DFT results

formula	symmetry	functional	calculated least direct gap [eV]	experiment
magnesium bromide (MgBr2)	R-3m	hybrid DFT (HSE06)	5.60	MgBr2 (P-3m1): band gap 8.2 eV
InGeS	R-3m	hybrid DFT (HSE06)	1.05	-
Ta3Pb2RbO10	Amm2	hybrid DFT (HSE06)	4.52	-
cadmium indium sulfide (CdIn2S4)	I-4	DFT (r2SCAN)	1.97	CdIn2S4 (spinel, Fd-3m): smallest direct gap 2.62 eV (300 K, allowed transition, optical)
RhLiS2	P-3m1	DFT (r2SCAN)	1.30	-
ordered Rb0.5Na0.5F	R-3m	hybrid DFT (HSE06)	7.97	-
CeLi2IBr5	Cm	hybrid DFT (HSE06)	2.20	-
CaBa2Br6	Immm	hybrid DFT (HSE06)	5.51	-